Simulation summary

[RPBE//rev-vdW-DF2] the reaction SiH* → H* + Si* on Ru(0001) precovered with 11.8 F per nm², 1.02 nm² cell (remark: not checked against measurements; an adsorbed state may be short-lived): reaction energy (each species adsorbed separately) = 0.46 eV
[r²SCAN+rVV10//rev-vdW-DF2] reaction SiCH3* → CH3* + Si* on Si-terminated C54-TiSi2(111) (remark: not checked against measurements; the surface itself rearranges): reaction energy (each species adsorbed separately) = 0.27 eV
[r²SCAN+rVV10//rev-vdW-DF2] CH3C(CH3)O + O → CH3C(CH2)O + OH reaction with all species adsorbed on Mo(110) (remark: not checked against measurements): reaction energy (each species adsorbed separately) = 0.44 eV
[rev-vdW-DF2] dissociation of adsorbed WOCl into adsorbed WCl and O on W(110) (remark: this method puts whole depositions too far uphill): reaction energy (each species adsorbed separately) = 0.06 eV
[r²SCAN+rVV10] amorphous SiO2 with 4.1 OH/nm², reaction O-H* + HfI4 → O-HfI3* + HI at a full inhibitor layer of acetic acid (bound by AcOH + OH* → C2H3O2* + H2O; 3.4 per nm²), less one molecule per cell,, A = 1.45 nm² per cell (remark: not checked against measurements; one patch of a glass that a learned potential made; the separated products may be too high; the slab has a lower form): reaction energy (from the separated reactants to the separated products) = -0.85 eV
[optB88-vdW//rev-vdW-DF2] C4* (star) → CCC* + C* on Ir(211), star-C4: three bare carbon atoms around a fourth (remark: not checked against measurements; the surface itself rearranges): reaction energy (each species adsorbed separately) = -0.75 eV
[rev-vdW-DF2] decomposition of adsorbed CHOH to adsorbed CH and adsorbed OH on the Rh(111) surface (remark: not checked against measurements): reaction energy (each species adsorbed separately) = -0.63 eV
[rev-vdW-DF2] formation of Mo(NH2)(CO)3* and H* from Mo(NH3)(CO)3* on the Mo/N-terminated β-Mo2N(001) slab (remark: this method puts whole depositions too far uphill): reaction energy (each species adsorbed separately) = -0.26 eV
[optB88-vdW//r²SCAN+rVV10] clean TiN(100), reaction Ru(EtCp)2 → C14H17Ru* + H* (by C-H scission, on the surface's metal atoms; Ru(EtCp)2 = bis(ethylcyclopentadienyl)ruthenium) at a full inhibitor layer of N,N-dimethylaniline (bound by PhNMe2 → C8H10N* + ½ H2; 2.2 per nm²), less one molecule per cell,, A = 1.78 nm² per cell (remark: not checked against measurements; its electronic state is in doubt): reaction energy (from the separated reactants to the adsorbed products) = 0.45 eV